Calculations on sinoite (Si₂N₂O) (+2% [100] uniaxial strain, lateral dimensions fixed) with PET-OMat-S (machine-learned potential) yield a ΔE vs. the undeformed cell of 4.656 meV/atom and an axial stress under uniaxial loading (tensile positive) of 6.165 GPa.
Calculations on CaMg₂Bi₂ (P3̄m1) (under uniaxial strain of -0.5% in the [11̄00] direction) with PET-OMat-S (machine-learned potential) yield a ΔE vs. the undeformed cell of 0.132 meV/atom and an axial stress under uniaxial loading (tensile positive) of -0.268 GPa.
Calculations on Pb₃HfNb₂O₉ (Cmmm) ((001)-plane biaxial strain: -2%) with MACE-MPA-0 (machine-learned potential) yield a ΔE vs. the undeformed cell of 11.31 meV/atom and a mean in-plane stress (negative in compression) of -6.711 GPa.
With PET-OMat-S (machine-learned potential), we obtain for MnP-type NiSi (Pnma) (+2% [001] uniaxial strain, lateral dimensions fixed) a ΔE vs. the undeformed cell of 3.417 meV/atom and an axial stress under uniaxial loading (tensile positive) of 4.398 GPa.
Calculations on ordered Si₀.₅Ge₀.₂₅Sn₀.₂₅ (P4̄m2) (+1.6% [110] uniaxial strain, lateral dimensions fixed) with GFN1-xTB (tight binding) yield a ΔE vs. the undeformed cell of 2.025 meV/atom and an axial stress under uniaxial loading (tensile positive) of 1.641 GPa.
With PBE+D3(BJ), we obtain for CdI2-type MgBr₂ ((0001)-plane biaxial strain: +0.5%) a ΔE vs. the undeformed cell of 0.240 meV/atom and a mean in-plane stress (negative in compression) of 0.360 GPa.
Calculations on h-BN (sheared by +5.4% between the [11̄00] and [112̄0] axes) with GFN1-xTB (tight binding) yield a ΔE vs. the undeformed cell of 25.25 meV/atom and a shear stress of 16.28 GPa.
With PET-OMat-S+D3(BJ) (machine-learned potential), we obtain for GaAl4PAs4 (R3m) (-1% biaxial strain in the (0001) plane) a ΔE vs. the undeformed cell of 2.319 meV/atom and a mean in-plane stress (negative in compression) of -1.690 GPa.
With PET-OMat-S+D3(BJ) (machine-learned potential), we obtain for SnSSe (C2/m) (-2.25% uniaxial strain along [010]) a ΔE vs. the undeformed cell of 3.867 meV/atom and an axial stress under uniaxial loading (tensile positive) of -2.363 GPa.
With DFT (PBEsol), we obtain for cubic perovskite CsHgF₃ (ε_biax = +2.4% in the (001) plane, all other strains zero) a ΔE vs. the undeformed cell of 7.090 meV/atom and a mean in-plane stress (negative in compression) of 2.781 GPa.
With GFN1-xTB (tight binding), we obtain for ordered WSe₁.₇₅Te₀.₂₅ (Pm) ((001)-plane biaxial strain: +1.6%) a ΔE vs. the undeformed cell of 5.573 meV/atom and a mean in-plane stress (negative in compression) of 2.866 GPa.
With Stillinger-Weber (force field), we obtain for Cd2Zn2S3Se (P3m1) (+3.6% uniaxial strain along [1-100], other dimensions held) a ΔE vs. the undeformed cell of 11.16 meV/atom and an axial stress under uniaxial loading (tensile positive) of 4.346 GPa.
Calculations on NiO (P42/mmc) (-1% uniaxial strain along [100]) with DFT (PBE) yield a ΔE vs. the undeformed cell of 0.690 meV/atom and an axial stress under uniaxial loading (tensile positive) of -2.203 GPa.
With SevenNet-l3i5 (machine-learned potential), we obtain for CuFeV₂O₇ (C2) ((010)-plane biaxial strain: +1.6%) a ΔE vs. the undeformed cell of 2.426 meV/atom and a mean in-plane stress (negative in compression) of 1.962 GPa.
Calculations on a sheet of GeSe (+0.75% biaxial strain in its plane) with DFT (PBE) yield a ΔE vs. the undeformed cell of 0.555 meV/atom and an avg. in-plane σ_2D (tension > 0) of 0.224 N/m.
Calculations on Co3Pd (Imm2) (-3% uniaxial strain along [100], other dimensions held) with DFT (PBEsol) (remark: doubtful) yield a ΔE vs. the undeformed cell of 14.35 meV/atom.